{"compound": "KTlS", "space_group": "P21/m", "system": "(100) facet, 16.7 Å thick", "method": "DFT (PBEsol)", "calculated smallest direct gap [eV]": 1.689}
{"compound": "Rb2LiAlF6", "space_group": "P-3m1", "system": "(11-20) facet, 5.9 Å thick", "method": "hybrid DFT (HSE06)", "calculated smallest direct gap [eV]": 7.443}